Simulation summary

| Crystal | Space group | System | Functional | Result |
|---|---|---|---|---|
| SnSi7 | P-43m | +1% biaxial strain in the (001) plane | PBE | calculated direct gap Eg,dir 0.167 eV |
| TiYSc2O6 | R32, #155 | - | SCAN | highest spin moment of any atom 0.832 μ_B |
| HfTi5N6 | C2/m, #12 | +1.6% equibiaxial strain in (010) | LDA | lattice constant a 10.08 Å; lattice parameter b 2.970 Å; c lattice constant 8.602 Å; calculated density 7.158 g cm⁻³; nearest-neighbor distance averaged over all atoms 2.099 Å; shortest bond length from Hf to its first coordination sphere 2.167 Å |
| InGa3Al2N6 | Cm, #8 | - | PBEsol | direction-averaged hole mass mh (harmonic mean) 0.586 mₑ |